Q: What does DFT (PBEsol) give for Li3Mg3Ag2 (space group Amm2)?
A: The a-axis lattice constant is 4.808 angstrom, the lattice parameter b is 5.898 angstrom and the unit-cell edge length c is 10.17 angstrom.

Q: What does DFT (PBEsol) give for Hg substituting for In (3-fold site) in In2CS (space group R3m) (25% Hg)?
A: The a-axis lattice constant is 3.783 angstrom, the unit-cell edge length c is 20.23 angstrom, the mean dopant-site bond length (CN = 3) is 2.219 angstrom and the lattice volume change on a per-atom basis is 1.425 %.

Q: What does DFT (PBEsol) give for La substituting for Ba (site 3 of 3) in Ba4Ta2O9 (space group P63/m) (1 in 8)?
A: The a-axis lattice constant is 6.068 angstrom, the unit-cell edge length c is 15.85 angstrom, the mean dopant-site bond length (CN = 6) is 2.371 angstrom and the lattice volume change on a per-atom basis is -3.819 %.

Task: estimate the r2SCAN meta-GGA result for the Ge(As) defect in AlAs (1 in 27).
Answer: a-axis lattice constant 5.682 angstrom, mean dopant-site bond length (CN = 4) 2.448 angstrom and lattice volume change on a per-atom basis 0.220 %

Q: What does DFT (PBE) give for the C(N) defect in cubic Hf3N4 (space group I-43d) (1 in 16)?
A: The a-axis lattice constant is 6.721 angstrom, the mean dopant-site bond length (CN = 9) is 2.416 angstrom and the lattice volume change on a per-atom basis is 0.428 %.

Q: What does DFT (PBEsol) give for the Br(S) defect (site 4 of 4) in 8H-ZnS (1 in 24)?
A: The a-axis lattice constant is 3.813 angstrom, the unit-cell edge length c is 24.98 angstrom, the mean dopant-site bond length (CN = 4) is 2.624 angstrom and the lattice volume change on a per-atom basis is 2.326 %.

Q: What does PBE+D3(BJ) give for the Fe(Ga) defect (site 7 of 8) in Ga8Se5S3 (space group P3m1) (1 in 24)?
A: The a-axis lattice constant is 3.722 angstrom, the unit-cell edge length c is 31.18 angstrom, the mean dopant-site bond length (CN = 4) is 2.397 angstrom and the lattice volume change on a per-atom basis is -0.671 %.

Q: What does DFT (PBEsol) give for the Sn(Ta) defect in TaTi3Si4 (space group Pmmm) (1 in 4)?
A: The a-axis lattice constant is 3.624 angstrom, the lattice parameter b is 4.330 angstrom, the unit-cell edge length c is 7.524 angstrom, the mean dopant-site bond length (CN = 12) is 2.864 angstrom and the lattice volume change on a per-atom basis is 1.966 %.

Q: What does DFT (PBEsol) give for S substituting for N in Ge3N4 (space group I-43d) (1 in 16)?
A: The a-axis lattice constant is 6.953 angstrom, the mean dopant-site bond length (CN = 3) is 2.253 angstrom and the lattice volume change on a per-atom basis is 5.166 %.

Task: estimate the DFT (PBE) result for the Bi(Te) defect in a sheet of GaTe (1 in 18).
Answer: a-axis lattice constant 4.160 angstrom, geometric thickness (center to center of the outermost atoms) 5.241 angstrom, mean dopant-site bond length (CN = 3) 2.714 angstrom and per-atom area change ΔA/A0 1.460 %

Q: What does DFT (PBEsol) give for alpha-Ta2C?
A: The a-axis lattice constant is 3.098 angstrom, the unit-cell edge length c is 4.925 angstrom, the volumetric mass density is 15.17 g/cc, the mean nearest-neighbour distance is 2.180 angstrom and the minimum atomic pair distance r_min is 2.180 angstrom.
In the lab, it shows a = 3.103, c = 4.938 Å (β, hexagonal) and a density of 15.1 g/cm³ (298 K).

Task: estimate the DFT (PBE) result for the Sb(Mn) defect in MnSe (space group R-3m) (1 in 14).
Answer: a-axis lattice constant 3.846 angstrom, unit-cell edge length c 9.394 angstrom, mean dopant-site bond length (CN = 6) 2.851 angstrom and lattice volume change on a per-atom basis 2.071 %

Q: What does DFT (PBEsol) give for the Mg(In) defect in Sc2InN3 (space group P-3m1) (1 in 6)?
A: The a-axis lattice constant is 3.210 angstrom, the unit-cell edge length c is 15.52 angstrom, the mean dopant-site bond length (CN = 6) is 2.282 angstrom and the lattice volume change on a per-atom basis is -0.948 %.

Task: estimate the r2SCAN meta-GGA result for Li3Sb (space group Immm).
Answer: a-axis lattice constant 4.630 angstrom, lattice parameter b 4.632 angstrom, unit-cell edge length c 6.535 angstrom, volumetric mass density 3.378 g/cc, mean nearest-neighbour distance 2.833 angstrom and average distance between Sb and its 8 nearest neighbours 2.834 angstrom
As measured, Li3Sb (phase not stated) has a density of 3.2 g/cm³ (290 K).

Task: estimate the DFT (PBE) result for Al.
Answer: a-axis lattice constant 4.038 angstrom, volumetric mass density 2.722 g/cc, mean nearest-neighbour distance 2.855 angstrom and minimum atomic pair distance r_min 2.855 angstrom
In experiments on it, a = 4.05 Å (99.5% purity) and the density is 2.7 g/cm³ (cast).

Task: estimate the DFT (PBE) result for Sn3CGe2 (space group P3m1).
Answer: a-axis lattice constant 4.129 angstrom, unit-cell edge length c 10.28 angstrom, volumetric mass density 5.620 g/cc, mean nearest-neighbour distance 2.452 angstrom and minimum atomic pair distance r_min 2.219 angstrom

Q: What does DFT (PBE) give for vanadium substituting for niobium in δ′-NbN (space group P63/mmc) (1 in 18)?
A: The a-axis lattice constant is 2.975 angstrom, the unit-cell edge length c is 5.543 angstrom, the mean dopant-site bond length (CN = 6) is 2.169 angstrom and the lattice volume change on a per-atom basis is -0.985 %.

Q: What does DFT (PBEsol) give for Hf substituting for La in La2O2Se (space group P-3m1) (1 in 12)?
A: The a-axis lattice constant is 4.015 angstrom, the unit-cell edge length c is 7.045 angstrom, the mean dopant-site bond length (CN = 4) is 2.072 angstrom and the lattice volume change on a per-atom basis is -2.247 %.

Q: What does PBE+D3(BJ) give for the N(S) defect (site 3 of 3) in WMo3S3Se5 (space group P3m1) (16.7% N)?
A: The a-axis lattice constant is 3.215 angstrom, the unit-cell edge length c is 24.64 angstrom, the mean dopant-site bond length (CN = 3) is 2.068 angstrom and the lattice volume change on a per-atom basis is -2.322 %.

Task: estimate the DFT (PBE) result for the Ag(Pt) defect in PtHg2GaPb2 (space group R-3m) (1 in 4).
Answer: a-axis lattice constant 4.775 angstrom, unit-cell edge length c 24.30 angstrom, mean dopant-site bond length (CN = 8) 3.021 angstrom and lattice volume change on a per-atom basis 1.505 %

Q: What does DFT (PBE) give for the Ga(Si) defect in ZnSiO3 (space group R32) (25% Ga)?
A: The a-axis lattice constant is 5.004 angstrom, the unit-cell edge length c is 13.15 angstrom, the mean dopant-site bond length (CN = 6) is 2.025 angstrom and the lattice volume change on a per-atom basis is 3.388 %.

Task: estimate the DFT (PBE) result for vanadium substituting for tin (site 1 of 2) in Sn2Si6C7Ge (space group P3m1) (16.7% V).
Answer: a-axis lattice constant 3.265 angstrom, unit-cell edge length c 22.24 angstrom, mean dopant-site bond length (CN = 4) 1.995 angstrom and lattice volume change on a per-atom basis -1.391 %

Q: What does DFT (PBEsol) give for the Ag(Mg) defect (site 2 of 3) in Mg3Al2O6 (space group R3m) (1 in 12)?
A: The a-axis lattice constant is 3.149 angstrom, the unit-cell edge length c is 40.94 angstrom, the mean dopant-site bond length (CN = 4) is 2.145 angstrom and the lattice volume change on a per-atom basis is 1.380 %.

Task: estimate the r2SCAN meta-GGA result for the Cs(Ac) defect in face-centered cubic Ac (6.25% Cs).
Answer: a-axis lattice constant 5.742 angstrom, mean dopant-site bond length (CN = 12) 4.208 angstrom and lattice volume change on a per-atom basis 2.563 %

Q: What does DFT (PBE) give for the Sb(Si) defect in SiGe (space group C2/c) (1 in 16)?
A: The a-axis lattice constant is 8.014 angstrom, the lattice parameter b is 7.992 angstrom, the unit-cell edge length c is 6.913 angstrom, the mean dopant-site bond length (CN = 4) is 2.630 angstrom and the lattice volume change on a per-atom basis is 2.485 %.

Task: estimate the DFT (PBE) result for a (001) film of CoSi (about 9 Å thick).
Answer: a-axis lattice constant 4.429 angstrom, lattice parameter b 4.429 angstrom, mean nearest-neighbour distance 2.309 angstrom and geometric thickness (center to center of the outermost atoms) 7.351 angstrom

Task: estimate the r2SCAN meta-GGA result for In3PAs2 (space group Pmm2).
Answer: a-axis lattice constant 4.272 angstrom, lattice parameter b 12.82 angstrom and unit-cell edge length c 6.034 angstrom

Task: estimate the DFT (PBEsol) result for Ge3Si3C2 (space group P3m1).
Answer: a-axis lattice constant 3.355 angstrom, unit-cell edge length c 12.45 angstrom, volumetric mass density 4.465 g/cc, mean nearest-neighbour distance 2.096 angstrom and minimum atomic pair distance r_min 2.001 angstrom

Task: estimate the DFT (PBE) result for the Ge(Al) defect (site 1 of 3) in GaAlN2 (space group P3m1) (1 in 12).
Answer: a-axis lattice constant 3.183 angstrom, unit-cell edge length c 15.50 angstrom, mean dopant-site bond length (CN = 4) 1.959 angstrom and lattice volume change on a per-atom basis 1.247 %

Task: estimate the DFT (PBEsol) result for Sr substituting for Mg in Mg2OsH6 (space group Fm-3m) (1 in 8).
Answer: a-axis lattice constant 6.746 angstrom, mean dopant-site bond length (CN = 12) 2.499 angstrom and lattice volume change on a per-atom basis 6.155 %

Task: estimate the DFT (PBE) result for PtNiGeSi (space group Pm).
Answer: a-axis lattice constant 5.489 angstrom, lattice parameter b 3.533 angstrom and unit-cell edge length c 6.006 angstrom

Task: estimate the DFT (PBEsol) result for AuNiPdSn (space group P3m1).
Answer: a-axis lattice constant 3.989 angstrom, unit-cell edge length c 5.133 angstrom, volumetric mass density 11.29 g/cc, mean nearest-neighbour distance 2.507 angstrom and minimum atomic pair distance r_min 2.492 angstrom